According to r2SCAN, ZnO (P63mc) (wurtzite structure, under a constant hydrostatic pressure of 4 GPa, in shear on (0001) along [1-100], other stresses relaxed, stress and strain counted from the hydrostatic state) has a min. phonon freq. (28% shear strain, small-supercell q-points, excl. Γ acoustic modes, imaginary if < 0) of 1.45 THz.